First-principles data

1. monoclinic HfO₂ [P2₁/c, #14], O self-interstitial complexed with a Si substitutional on Hf, charge -1, spin 1/2, about C1 symmetry, nucleus: Hf with 7 O at 2.04 to 2.27 Å, 2.14 Å from the atom with the most spin: DD-PBE0 on HSE06 geometries (remark: this charge is never the stable one; the isotropic part lacks core polarization) isotropic ¹⁷⁷Hf hyperfine coupling a -8.61 MHz, axial ¹⁷⁷Hf hyperfine coupling b (A∥ = a + 2b) -0.53 MHz